DFT (r2SCAN) run on trigonal HgZnSeTe (P3m1), -3% biaxial strain in the (001) plane finished: lattice parameter a = 4.192 angstrom, lattice constant c = 14.61 angstrom, density ρ = 7.057 g/cm³, average distance from each atom to its closest neighbor = 2.564 angstrom, minimum distance from Se to its nearest neighbors = 2.443 angstrom, longest Se bond length in the first coordination shell = 2.657 angstrom
DFT (PBEsol) run on trigonal Zn4SSeTe2 (P3m1) finished: CBM effective mass = 0.10 mₑ
DFT (PBEsol) run on hexagonal NiBa (P63/mmc), on the lattice of BaPt finished: highest spin moment of any atom = 0.000 μB
DFT (r2SCAN) run on β-cristobalite AlPO4 (F-43m) finished: minimum optical phonon frequency ω_min at the Γ point (imaginary modes negative) = -85.27 1/cm
DFT (PBEsol) run on L12 lanthanum tristannide (Pm-3m) (remark: doubtful) finished: N(E) within ~0.2 eV of E_F = 0.591 states/eV per atom
DFT (r2SCAN) run on Ca2FeCo3Si4 (C222) finished: volume = 14.9 A^3/atom
PBEsol+SOC run on FePt4Ni4 (I4/mmm) finished: net spin moment = 0.72 μB/atom
HSE06+BSE run on trigonal Mo2InCsO8 (P-3m1), on the lattice of RbInMo2O8 finished: binding energy E_bind of the lowest momentum-direct exciton = 2.442 eV, lowest bright exciton energy = 4.084 eV, n at 589 nm including e–h interaction = 1.823
DFT (PBEsol) run on cubic BAs (F-43m) finished: Poisson's ratio (Hill) = 0.152, longitudinal wave velocity of the polycrystalline aggregate = 7.720 km s⁻¹, polycrystalline shear wave velocity = 4.947 km s⁻¹, elastic-constant Debye temperature T_D = 677.2 K [experimental value: Poisson's ratio 0.22 (cubic), Debye temperature 800 K (zincblende)]
DFT (PBEsol) run on tetragonal SnHg2SiAs4 (I-4) finished: minimum optical phonon frequency ω_min at the Γ point (imaginary modes negative) = 23.09 1/cm, average κ_L at room temperature = 1.254 W m⁻¹ K⁻¹, κ_L perpendicular to c at room temperature = 1.363 W m⁻¹ K⁻¹, mean κ_lat of the monoisotopic crystal at room temperature = 1.260 W m⁻¹ K⁻¹
PET-OMat-S (machine-learned potential) run on orthorhombic In2Ga3AsBi4 (Imm2) (remark: without LO-TO splitting) finished: highest Γ-point phonon frequency = 187 1/cm
DFT (PBEsol) run on hexagonal cadmium sulfide, -1% uniaxial strain along [11-20] finished: ΔE vs. the undeformed cell = 0.443 meV atom⁻¹, longitudinal stress in uniaxial tension (+) or compression (−) = -0.501 GPa
DFT (PBEsol) run on trigonal Ga2Cu2YLa (P-3m1) finished: minimum optical phonon frequency ω_min at the Γ point (imaginary modes negative) = 68.43 1/cm
HSE03 run on orthorhombic Sn4V4Zr3Hf (Amm2) finished: computed band gap = 0.00 eV
DFT (PBEsol) run on BaSrBr2I2 (Imma) (remark: doubtful: the cell and its end members may not have kept one structure) finished: excess enthalpy over a mechanical mixture of P4/nmm BaBrI and P4/nmm SrBrI = 4.788 meV atom⁻¹
PET-OMat-S+D3(BJ) (machine-learned potential) run on cubic PbPtYLi (F-43m) finished: B_0 = 92 GPa